tetragonal FeAl₃Si₂ in I4cm, substitutional cobalt on the iron site, 1 in every 4 substituted; LDA (remark: doubtful); substitution energy E_sub: 0.1 eV
hexagonal Nb₂Mn₃Rh in P6₃/mmc, substitutional ruthenium on the rhodium site, 1 in every 6 substituted; PET-MAD-S 1.6 (machine-learned potential); substitution energy E_sub: 0.1 eV
NiAs-type titanium monoselenide, substitutional ruthenium on the titanium site, 1 in every 18 substituted; PET-OMat-S (machine-learned potential); substitution energy E_sub: 2.4 eV
tetragonal K₂Mg₂AsBi in P4mm, substitutional copper on the magnesium site, 1 in every 8 substituted; LDA (remark: doubtful: it includes the strain energy of another functional's geometry); substitution energy E_sub: 1.7 eV
rhombohedral Sc₃Ni₈In in R3m, substitutional gallium on the indium site, 1 in every 4 substituted; r2SCAN; substitution energy E_sub: -0.1 eV
NaCaVO4 in Cmcm, Ti substituting for V, 1 in 4; HSE06 (remark: doubtful: it includes the strain energy of another functional's geometry); substitution energy E_sub: 2.0 eV
tetragonal Y₂FePt₃Ge₄ in P-4m2, substitutional iridium on the platinum site (4-fold site), 1 in every 12 substituted; PBEsol; substitution energy E_sub: 0.3 eV
tetragonal TiTaC₂ in P4mm, substitutional tungsten on the tantalum site (site 1 of 3), 1 in every 12 substituted; PET-OMat-S (machine-learned potential); substitution energy E_sub: 1.5 eV
zircon lutetium orthovanadate, substitutional lead on the lutetium site, 1 in every 6 substituted; HSE06 (remark: doubtful: it includes the strain energy of another functional's geometry); substitution energy E_sub: 8.9 eV
tetragonal Cd₅OS₄ in I-4m2, substitutional phosphorus on the sulfur site (site 2 of 2), 1 in every 12 substituted; MACE-MPA-0 (machine-learned potential); substitution energy E_sub: 1.6 eV
Bi2Te3-type diindium tritelluride in R-3m, substitutional niobium on the indium site, 1 in every 14 substituted; optB88-vdW (remark: doubtful: it includes the strain energy of another functional's geometry); substitution energy E_sub: 0.0 eV
monoclinic Cd₂HgZn₃Se₆ in Cm, substitutional sulfur on the selenium site (next to 1 Cd, 2 Hg and 1 Zn), 1 in every 18 substituted; HSE06; substitution energy E_sub: 0.0 eV
SrRh2SiGe in Cmme, Sb substituting for Si, 1 in 6; OFR2 (remark: doubtful: it includes the strain energy of another functional's geometry); substitution energy E_sub: 0.6 eV
Mn2AuS4 in Fd-3m, Ag substituting for Au, 1 in 4; r2SCAN (remark: doubtful: it includes the strain energy of another functional's geometry); substitution energy E_sub: -0.4 eV
trigonal Ga₈P₅As₃ in P3m1, substitutional zinc on the gallium site (site 2 of 8), 1 in every 24 substituted; PET-OMat-S+D3(BJ) (machine-learned potential); substitution energy E_sub: 0.6 eV
orthorhombic calcium titanium oxide in Pnma, substitutional vanadium on the titanium site, 1 in every 8 substituted; PBEsol; substitution energy E_sub: 2.3 eV